At the vdW-DF2 level, Mg6ZnAl [Amm2] shows a density of states within about 0.4 eV of the Fermi energy of 0.395 states/eV per atom.

At the rev-vdW-DF2 level, TaW₃Se₇Te [P3m1, trigonal] shows a density of states within about 0.4 eV of the Fermi energy of 0.272 states/eV per atom.

According to vdW-DF2, Sr₂HfSbO₆ [P2₁/c, monoclinic] has a density of states within about 0.4 eV of the Fermi energy of 0.198 states/eV per atom.

At the DFT (PBEsol) level, TaRhGa [Pnma, orthorhombic] shows a density of states within about 0.4 eV of the Fermi energy of 0.595 states/eV per atom, a G_Hill of 58.74 GPa, a Hill-averaged Young's modulus of 159.2 GPa, a Poisson's ratio νH in the Hill approximation of 0.355, a longitudinal wave velocity of the polycrystalline aggregate of 4.509 km/s and a shear sound speed (polycrystalline) of 2.137 km/s.

At the rev-vdW-DF2 level, NbSn₂PtTe₈ [P2/m, monoclinic] shows a density of states within about 0.4 eV of the Fermi energy of 0.618 states/eV per atom.

At the DFT (PBEsol) level, TaW₂SiGe [Pmc2₁, orthorhombic] shows a density of states within about 0.4 eV of the Fermi energy of 0.612 states/eV per atom.

According to OFR2, InSb₄Te₇ [P-3m1, trigonal] (+0.8% isotropic strain within the (0001) plane) has a density of states within about 0.4 eV of the Fermi energy of 0.255 states/eV per atom.

According to DFT (r2SCAN), MgPdGa [P2₁/c, monoclinic] has a density of states within about 0.4 eV of the Fermi energy of 0.267 states/eV per atom.

At the rev-vdW-DF2 level, Ge3Sc2Se2Te4 [R3m] shows a density of states within about 0.4 eV of the Fermi energy of 0.236 states/eV per atom.

At the DFT (PBEsol) level, CaMnRuSi₂ [I-4m2, tetragonal] (FM configuration) shows a density of states within about 0.4 eV of the Fermi energy of 0.518 states/eV per atom, a DOS spin polarization near EF of -8.00 % and a largest local magnetic moment (spin contribution) of 2.286 Bohr magnetons.

At the hybrid DFT (HSE06) level, HfTi₂Zn₂Al₂ [C2/m, monoclinic] (+1.5% isotropic strain within the (001) plane) shows a density of states within about 0.4 eV of the Fermi energy of 0.517 states/eV per atom, an elastic strain energy of 5.230 meV/atom and a ⟨σ∥⟩ (tension positive) of 3.346 GPa.

At the DFT-LDA level, HfSnPt₂S₈ [C2/m, monoclinic] shows a density of states within about 0.4 eV of the Fermi energy of 0.209 states/eV per atom.

According to OFR2, Sr₂Ni₄Mg₃Zn₃ [P2/m, monoclinic] has a density of states within about 0.4 eV of the Fermi energy of 0.523 states/eV per atom and an energy difference ΔE with respect to the Cmmm ordered configuration of -19.70 meV/atom.

At the DFT (r2SCAN) level, Ti₂Ir [Fd-3m, cubic] (+1.2% isotropic strain within the (111) plane) shows a density of states within about 0.4 eV of the Fermi energy of 1.101 states/eV per atom, an elastic strain energy of 2.664 meV/atom and a ⟨σ∥⟩ (tension positive) of 2.532 GPa.

At the HISS level, La8Y2Sb2SeS3 [C2/m] shows a density of states within about 0.4 eV of the Fermi energy of 0.689 states/eV per atom.

According to r2SCAN+rVV10, Ti₈AgPdZn₂ [I4/mmm, tetragonal] has a density of states within about 0.4 eV of the Fermi energy of 0.661 states/eV per atom.